Calculated properties

Within HSE06, a substitutional selenium impurity at the arsenic site in GaAs (μi = μi(pure element) for every species) (remark: not checked against measurements) is found to have an energy of defect formation with the Fermi level at the gap centre of -0.17 eV, a stable charge state q at midgap EF of 1 e and a defect formation energy at the valence band maximum (q = +1) of -0.85 eV.
Within r2SCAN+rVV10 with HSE06 band edges, a substitutional bromine impurity at the selenium site in As2Se3 (C2/m) (at the 4i position with 3 As nearest neighbours, average bond length 2.62 Å, with elemental reservoirs) (remark: not checked against measurements) is found to have an energy of defect formation with the Fermi level at the gap centre of -0.22 eV and a stable charge state q at midgap EF of 1 e.
Within HSE06, a substitutional arsenic impurity at the fluorine site in CaF2 (Fm-3m) (μi = μi(pure element) for every species) (remark: not checked against measurements) is found to have an energy of defect formation with the Fermi level at the gap centre of 9.69 eV, a stable charge state q at midgap EF of 2 e, a defect formation energy at the valence band maximum (q = +4) of -7.13 eV, a defect formation energy at the valence band maximum (q = +3) of -3.58 eV, a defect formation energy at the valence band maximum (q = +2) of 0.25 eV and a defect formation energy at the valence band maximum (q = +1) of 5.47 eV.
Within HSE06, a substitutional manganese impurity at the copper site in cuprite Cu2O (μi = μi(pure element) for every species) (remark: a hybrid suits this metal reservoir poorly; not checked against measurements) is found to have an energy of defect formation with the Fermi level at the gap centre of -1.18 eV, a stable charge state q at midgap EF of 1 e, a defect formation energy at the valence band maximum (q = +1) of -2.20 eV and a defect formation energy at the valence band maximum (q = 0) of -0.84 eV.
An interstitial nitrogen atom in alpha-GeTe (R3m) (μi = μi(pure element) for every species) was studied in rev-vdW-DF2 with HSE06 band edges (remark: a lower state may be missing; not checked against measurements), where its energy of defect formation with the Fermi level at the gap centre equals 1.70 eV and its stable charge state q at midgap EF equals -1 e.
A substitutional germanium impurity at the zirconium site in t-ZrO2 (μi = μi(pure element) for every species) was studied in rev-vdW-DF2 with HSE06 band edges (remark: not checked against measurements), where its energy of defect formation with the Fermi level at the gap centre equals 5.98 eV and its stable charge state q at midgap EF equals 0.00 e.
Within r2SCAN with HSE06 band edges, interstitial As in YAG (Y3Al5O12) (Ia-3d) (with the pure elements as reservoirs) (remark: a lower state may be missing; an unsure finite-size correction; not checked against measurements) is found to have an energy of defect formation with the Fermi level at the gap centre of 6.44 eV and a stable charge state q at midgap EF of 3 e.
Within rev-vdW-DF2 with HSE06 band edges, an interstitial cobalt atom in Si (μi = μi(pure element) for every species) (remark: a lower state may be missing; not checked against measurements) is found to have an energy of defect formation with the Fermi level at the gap centre of 1.41 eV and a stable charge state q at midgap EF of 0.00 e.
A substitutional lead impurity at the tin site in tetragonal rutile SnO2 (μi = μi(pure element) for every species) was studied in rev-vdW-DF2 with HSE06 band edges (remark: not checked against measurements), where its energy of defect formation with the Fermi level at the gap centre equals 2.91 eV and its stable charge state q at midgap EF equals 0.00 e.
A substitutional barium impurity at the indium site in InAs (μi = μi(pure element) for every species) was studied in r2SCAN+rVV10 with HSE06 band edges (remark: not converged with the cell's size; not checked against measurements), where its energy of defect formation with the Fermi level at the gap centre equals 0.46 eV and its stable charge state q at midgap EF equals 0.00 e.
A substitutional germanium impurity at the hafnium site in HfZrO4 (Cmmm) (μi = μi(pure element) for every species) was studied in rev-vdW-DF2 with HSE06 band edges (remark: not checked against measurements), where its energy of defect formation with the Fermi level at the gap centre equals 6.24 eV and its stable charge state q at midgap EF equals 0.00 e.
Ca on Hf's site in HfO2 (P42/nmc) (with the pure elements as reservoirs) was studied in r2SCAN with HSE06 band edges (remark: not checked against measurements), where its energy of defect formation with the Fermi level at the gap centre equals 2.43 eV and its stable charge state q at midgap EF equals -2 e.